Simulation summary

Task: estimate the Boltzmann equation in r²SCAN result for WO3 (space group P6, No. 168) (temperature: 300).
Answer: average lattice thermal conductivity at 300 K from the Boltzmann transport equation with r2SCAN 3.22 W/(m K), r2SCAN phonon thermal conductivity κ_ph in the direction of poorest heat conduction at 300 K 1.53 W/(m K), r2SCAN anisotropy ratio (max/min) of the lattice thermal conductivity κ_L at 300 K 4.3, mean phonon Γ/ω (r2SCAN, 300 K) 3.6 % and coherence fraction κ_C/(κ_P + κ_C) at 300 K from r2SCAN BTE calculations 25.73 %